Calculated properties

* elementary step TaF5* → TaF4* + F* on the Si-terminated (10-12) surface of TaSi2 at a preadsorbed Si coverage of 11.8 nm⁻², surface cell area 1.53 nm²: optB88-vdW//rev-vdW-DF2 (remark: the same calculation in rev-vdW-DF2 missed its lab check on clean surfaces' barriers) reaction barrier measured from the adsorbed reactant 0.20 eV, transition-state energy relative to the gas-phase reactant -0.76 eV, change in apparent activation energy relative to the clean surface, both measured from the gas phase -0.35 eV
* amorphous In-Ga oxide (In:Ga = 1:5), Ga atom (bonded to 4 O; 3.85 Å from the defect) at an O vacancy (charge 0; the missing O was bonded to 1 In and 2 Ga; nearest metals Ga at 1.3 Å, Ga at 1.8 Å, In at 2.4 Å, Ga at 3.3 Å and Ga at 3.6 Å): r2SCAN meta-GGA (remark: not checked against measurements; a learned potential made the glass; with the core hole its sign may differ) Ga 1s binding energy shift in the initial-state approximation, relative to the Ga mean in the pristine film -0.13 eV, initial-state chemical shift of the Ga 1s XPS binding energy from the same atom's defect-free value -0.01 eV
* reaction MoH2(EtCp)2* → MoH2(cyclo[C(CH2CH2)CHCHCHCH])(EtCp)* + H* on Mo(110) precovered with 9.1 O per nm², surface cell area 1.75 nm²: harmonic transition-state theory on r2SCAN+rVV10//rev-vdW-DF2 (remark: the same calculation in rev-vdW-DF2 missed its lab check on clean surfaces' barriers; an adsorbate's ring lies on the surface, and has nearly left its metal; may be too fast, as any rise to the separated fragments isn't counted) log10 of the forward rate constant in s⁻¹ at 200 °C 2.0, log10 of the forward rate constant in s⁻¹ at 300 °C 3.7, log10 of the forward rate constant in s⁻¹ at 400 °C 4.8
* H interstitial in an amorphous In-Ge mixed oxide (In:Ge = 5:1 by moles of metal), sample #5 (155 atoms), Fermi level at the CBM, relative to ½H2: DD-PBE0 (remark: a learned potential made the glass; not checked against measurements; includes a lasting rearrangement of the glass) formation energy of a hydroxyl with two nearby trapped electrons at the most stable site in charge state -1 -0.31 eV
* HfZrO4 (Pc), N incorporated on the O sublattice, O site, 2 Hf + 2 Zr neighbours at a mean 2.19 Å, net moment 1 μB at charge 0 and 0 μB at charge -1, metastable form at charge 0: r2SCAN meta-GGA (remark: one charge is never the lowest (negative U); such barriers missed their lab check, and real ones can be far lower) height of the crossing point above the initial-state minimum in the configuration coordinate diagram, electron capture at q = 0 1.29 eV, Marcus activation energy for electron capture by the defect in charge state 0 1.58 eV
* single F atom on free-standing graphene with a divacancy whose 4 edge carbons are substituted by N: transition-state theory on HSE06-D3(BJ) on r2SCAN+rVV10 geometries (remark: not checked against measurements; the atom probably desorbs more easily than it passes; rough, by a factor of ten or more; no tunnelling) log10 of the hopping rate in 1/s over the barrier through the sheet, from the landing position at 25 °C -21.8, log10 of the hopping rate in 1/s over the barrier through the sheet, from the landing position at 400 °C -2.7
* free-standing (-111) slab of monoclinic (P21/c) HfO2 with 6 cation layers, H2O coverage of 2 per face, 2 Al in place of Hf and 1 missing O per 44 Å² cell, dopants in the second cation plane from the surface: one-shot HSE06 on r2SCAN+rVV10 orbitals and geometries (remark: not checked against measurements; sensitive to the arrangement of H; the k-mesh can miss a band edge) ionization energy of the surface near the dopants 6.86 eV, ionisation potential of the surface furthest from the dopants 7.25 eV, electron affinity χ on the dopant side 0.96 eV, electron affinity of the far surface 1.35 eV, theoretical band gap (counting any surface states) 5.90 eV
* HfO2 (Pca21), Zr on Hf's site, charge -1, spin 1/2, about C1 symmetry, nucleus: O with 3 Hf at 2.12 to 2.24 Å and 1 Zr at 2.22 Å, 2.22 Å from the atom with the most spin: PBEsol on HSE06 geometries (remark: the electron may be partly the host's own) isotropic ¹⁷O hyperfine constant A_iso -3.34 MHz, anisotropic ¹⁷O hyperfine coupling constant b (A∥ = a + 2b) -4.90 MHz, ¹⁷O CQ 1.13 MHz, Voronoi spin population of the atom 0.065 electrons
* GaN, Zn incorporated on the Ga sublattice neighboring Ca incorporated on the Ga sublattice, charge -1, spin 1/2, about Cs symmetry, nucleus: Ga with 4 N at 1.92 to 1.94 Å, 1.92 Å from the atom with the most spin, mean of 2 alike: PBEsol on HSE06 geometries e²qQ/h for ⁶⁹Ga 7.75 MHz, Voronoi spin population of the atom -0.002 electrons
* interstitially incorporated H2 molecule in amorphous indium-gallium oxide (In:Ga molar ratio of 1:2): DD-PBE0 (remark: a learned potential made the glass; not checked against measurements) standard deviation σ over sites neighbouring voids of the smallest energy barrier for H2 to reach another site in one jump in the 0 charge state 0.48 eV
* a free-standing (110) film of 6 cation layers cut from rutile (P42/mnm) TiO2, 2×1 cell, bare, doped with 1 Zn for Ti and 1 O vacancy per 38 Å² cell, dopants in the outermost cation layer: one-shot HSE06 on r2SCAN+rVV10 orbitals and geometries (remark: not checked against measurements; the k-mesh can miss a band edge) ionization energy of the surface near the dopants 7.73 eV, ionisation potential of the surface furthest from the dopants 8.11 eV
* anatase-phase TiO2 in which 1 La and 1 P replace Ti atoms in a cell of 16 formula units, lowest-energy configuration found, zero stress, space group P1, axes of the ideal anatase cell with a ≤ b: r2SCAN+rVV10 (remark: this method missed its lab check; the cell is polar, so this may be a frozen ferroelectric's response) wavenumber of the soft transverse optical phonon polarised along a 290 cm^-1, polar soft-mode frequency ωSM along b 138 cm^-1, wavenumber of the soft transverse optical phonon polarised along c 301 cm^-1, relative weight of the soft mode in the phonon part of the permittivity (E ∥ a) 0.22, soft-mode dielectric strength normalised to the sum over all polar phonons (E ∥ b) 0.12, proportion of the ionic dielectric response along c arising from the soft phonon 0.05
* thermal ALD of MoSi2 by sequential Mo(C6H6)2, then SiCl4, then H2 exposures on Mo/Si-terminated tetragonal-phase MoSi2(110), doses: 10 Pa for 2 s then 100 Pa for 10 s then 100 Pa for 10 s, with 5 s purges: a mean-field microkinetic model on optB88-vdW//rev-vdW-DF2 (worse than guessing on published processes) (remark: this model missed its lab check; the model has no sink for the precursor's carbon, so any that stays limits growth) lower limit of the ALD temperature window (scanned from 50 to 400 °C) 275 °C
* Pca2₁ Hf0.75Zr0.25O2 with 3.12% Ti on the cation sites, zero stress, single Hf23Zr8TiO64 SQS, homogeneous polarization switching via Pbcm, O ions crossing the cation planes: r2SCAN+rVV10 average relative displacement of anions and cations on polarization reversal 0.692 angstrom, average dynamical charge per anion along the switching path -2.04 e
* (101) surface of α-cristobalite SiO2 with a single-silanol density of 4.9 nm⁻², N atom (in C6H18HfN3; bonded to 2 C and Hf; one of 3 alike) of the adsorbed product of the step O-H* + HfCp(NMe2)3 → O-Hf(NMe2)3* + CpH, 0.61 nm⁻² coverage: PBEsol ΔSCF on r2SCAN+rVV10 geometries (remark: not checked against measurements; the product may have lower forms) N 1s CLS referenced to N bonded to 2 C and Hf in free CpHf(NMe2)3, average of 3 like atoms 0.22 eV
* beta-Si3N4, Ir incorporated on the Si sublattice, charge -1, spin 1, about Cs symmetry, nucleus: Si with 4 N at 1.66 to 1.73 Å, 3.17 Å from the atom with the most spin: DD-PBE0 on HSE06 geometries (remark: the ground state is unsure; the isotropic part lacks core polarization) ²⁹Si isotropic hyperfine coupling constant -1.93 MHz, ²⁹Si dipolar hyperfine coupling T (A∥ = a_iso + 2T) 0.61 MHz